Compound & Symmetry & Case & Functional & Remark & Result \\
\hline
BiSbTe$_3$ & P2/m & Pb incorporated on the Bi sublattice, alloy with an ordered atomic arrangement & r2SCAN+rVV10 with HSE06 band edges + a hydrogenic model with r2SCAN's band mass & an unsure finite-size correction; spin-orbit coupling matters here, and is left out; this method missed its lab check & (-1/0) defect level above the top of the valence band 0.00 eV; (-1/0) defect level below the bottom of the conduction band 0.60 eV \\
amorphous In-Ga-Zn-O (In:Ga:Zn = 1:4:1) & - & O atom (bonded to 1 In and 3 Ga; 2.76 Å from the defect) at an O vacancy holding one H (charge +1; as H on metal; the missing O was bonded to 3 Ga and 1 Zn; nearest metals Ga at 1.8 Å, Ga at 2.0 Å, Ga at 2.4 Å, Zn at 2.6 Å and Ga at 3.6 Å) & r²SCAN & such values missed their lab check; a learned potential made the glass & ¹⁷O quadrupolar coupling constant C_Q 3.54 MHz; electric field gradient asymmetry parameter 0.57 \\
non-crystalline Ga-Zn oxide of metal composition Ga:Zn = 1:2 & - & Zn atom (bonded to 5 O at 1.97 to 2.30 Å), quenched structure 5, no defects & LAK on r2SCAN geometries & such values missed their lab check; a learned potential made the glass & C_Q(⁶⁷Zn) -15.7 MHz \\
solid Y(C11H21Si2)3 (C11H21Si2 has SMILES C[Si](C)(C)c1cc[c-]([Si](C)(C)C)c1) & - & molecular crystal, space group P21/c, 4 formula units per primitive cell & rev-vdW-DF2 & - & mean Y–C bond distance 2.704 angstrom; shortest intermolecular C···H distance 2.70 angstrom; minimum intermolecular H–H distance 2.26 angstrom; minimum intermolecular C–C distance 3.48 angstrom \\
O diffusion along the Σ9 (114)[1-10] symmetric tilt grain boundary in bcc Nb & - & - & GGA-PBEsol & the same calculation in r2SCAN missed its lab check & E$_{seg}$ relative to the most stable bulk Nb site (negative = bound) 0.01 eV \\
Ni$_2$Si (dinickel silicide) & Pnma & vacancy-mediated Bi diffusion, Bi on an Ni site next to an Ni vacancy, the lowest-energy complex having Bi shifted to Si's site, axis order b < a < c & RPBE on r2SCAN geometries & not checked against measurements; the host rearranges differently round the pair and the lone vacancy & solute–vacancy binding enthalpy at 0 K (positive when the pair is bound) 1.12 eV \\
elementary step Al(CH$_3$)* → Al* + CH$_3$* on the (111) surface of platinum & - & - & harmonic transition-state theory on optB88-vdW//rev-vdW-DF2 & the same calculation in rev-vdW-DF2 missed its lab check on barriers; a much lower path may exist & decadic logarithm of the forward rate coefficient in s⁻¹ at 200 °C -0.7; decadic logarithm of the forward rate coefficient in s⁻¹ at 300 °C 1.5; decadic logarithm of the forward rate coefficient in s⁻¹ at 400 °C 3.0; log10(k$_{rev}$/s⁻¹) at 300 °C, per site at unit coverages 7.1 \\
beta-silicon nitride & - & complex formed by C incorporated on the Si sublattice and C incorporated on the Si sublattice, net spin moment: 0 μB for charge -2, 1 μB for charge -3, metastable defect configuration for charge -2 & HISS + one-dimensional multiphonon theory with HSE06 coupling & it has rearranged away from the named sites; one charge is never the lowest (negative U); the carrier changes its orbital on the way; one vibration describes it poorly; from an extrapolated curve; the repulsion is overstated; such values missed their lab check badly, and real capture can be far faster & electron trapping cross-section at 300 K, direct multiphonon mechanism, trap charge -2 before capture 5.4e-22 cm² \\